DFT results

| crystal | system | theory | result |
|---|---|---|---|
| gaseous SnCl2(NEt2)⁺ | singlet, in loosely held pieces, cation of: dichloro(diethylamido)tin | ωB97X-D3(BJ) | Sn-Cl distance (min.) 2.373 Å; Sn-N internuclear distance 4.788 Å |
| gaseous SnCl3(O2CH) | name: trichloro(formato)tin | ωB97X-D3(BJ) | center-to-ligand d$_{min}$(Sn–Cl) 2.278 Å; longest Sn–Cl distance from the central atom to a ligand 2.293 Å; center-to-ligand d$_{min}$(Sn–O) 2.084 Å; longest Sn–O distance from the central atom to a ligand 2.321 Å; min ∠Cl-Sn-Cl 104 deg; maximum Cl-Sn-Cl angle 117 deg |
| gaseous SnCl4(py) | name: tetrachloro(pyridine)tin | ωB97X-D3(BJ) | center-to-ligand d$_{min}$(Sn–Cl) 2.315 Å; longest Sn–Cl distance from the central atom to a ligand 2.328 Å; Sn-N internuclear distance 2.351 Å; min ∠Cl-Sn-Cl 96 deg; maximum Cl-Sn-Cl angle 119 deg; smallest ∠(Cl–Sn–N) 83 deg |
| gaseous SnCl3(dmae)⁻ | doublet, anion of: trichloro(2-dimethylaminoethoxo)tin | ωB97X-D3(BJ) | center-to-ligand d$_{min}$(Sn–Cl) 2.420 Å; longest Sn–Cl distance from the central atom to a ligand 2.552 Å; Sn-O internuclear distance 2.000 Å; Sn-N internuclear distance 2.654 Å; min ∠Cl-Sn-Cl 96 deg; maximum Cl-Sn-Cl angle 160 deg |
| gaseous SnCl3(iPr-amd) | iPr-amd: N,N'-diisopropylacetamidinato | PBE0-D3(BJ) | shortest Sn-Cl distance, centre to ligand 2.335 Å; longest Sn-Cl bond length, centre to ligand 2.357 Å; shortest Sn-N distance, centre to ligand 2.122 Å; longest Sn-N bond length, centre to ligand 2.196 Å; IAO atomic charge at the Sn centre 1.35 e; q$_{Bader}$(Sn), central atom 2.16 e |
| gaseous SnCl2(SMe2)⁻ | doublet, in loosely held pieces, anion of: dichloro(dimethyl sulfide)tin | ωB97X-D3(BJ) | Sn-Cl distance (min.) 2.485 Å; Sn-S internuclear distance 5.476 Å |